First-principles data

Hg₄S₂SeTe (R3m) by PET-OMAD-S (machine-learned potential) => lowest optical phonon at the zone centre (negative if imaginary) 18.30 cm⁻¹
hafnium nickel germanide (HfNiGe) (F-43m) by PBEsol => lowest optical phonon at the zone centre (negative if imaginary) 200.1 cm⁻¹
HgAs₂O₆ (P-31m), +2.25% equibiaxial strain in (0001) by PBEsol => lowest optical phonon at the zone centre (negative if imaginary) 95.52 cm⁻¹
lead silicide (PbSi₇) (Amm2) by GFN1-xTB (tight binding) => lowest optical phonon at the zone centre (negative if imaginary) 19.54 cm⁻¹
Al₂AsSb (R3m) by PBE => lowest optical phonon at the zone centre (negative if imaginary) 60.28 cm⁻¹
WP (tungsten phosphide) (P-6m2), -3% equibiaxial strain in (0001) by PET-OMat-S (machine-learned potential) => lowest optical phonon at the zone centre (negative if imaginary) 375.3 cm⁻¹
LiAu3O2 (R-3m) by PBEsol => lowest optical phonon at the zone centre (negative if imaginary) -105.8 cm⁻¹
tetragonal perovskite barium titanate, +1% equibiaxial strain in (110) by MACE-MPA-0+D3(BJ) (machine-learned potential) => lowest optical phonon at the zone centre (negative if imaginary) -156.3 cm⁻¹
Li-Ag compound LiAg₇ (Fm-3m) by LDA => lowest optical phonon at the zone centre (negative if imaginary) 68.12 cm⁻¹
chromium tantalum carbide (CrTaC₂) (P4/mmm) by PBE => lowest optical phonon at the zone centre (negative if imaginary) 162.9 cm⁻¹
MoP (P-6m2), -2.4% biaxial strain in the (0001) plane by PET-MAD-S 1.6 (machine-learned potential) => lowest optical phonon at the zone centre (negative if imaginary) 349.2 cm⁻¹
MgCdZn2S4 (Pm) by PBE => lowest optical phonon at the zone centre (negative if imaginary) 56.75 cm⁻¹
wurtzite ZnO (P63mc), +1.2% uniaxial strain along [0001] by PBE => lowest optical phonon at the zone centre (negative if imaginary) 92.66 cm⁻¹
FeSbAs (Pmn2₁), +0.5% equibiaxial strain in (001) by PBE => lowest optical phonon at the zone centre (negative if imaginary) 89.70 cm⁻¹
Cd₇S₂Se₅ (Immm) by PET-MAD-S 1.6 (machine-learned potential) => lowest optical phonon at the zone centre (negative if imaginary) 36.53 cm⁻¹
Sc3InN4 (P4/mmm), +1% uniaxial strain along [100] by PBEsol => lowest optical phonon at the zone centre (negative if imaginary) 118.9 cm⁻¹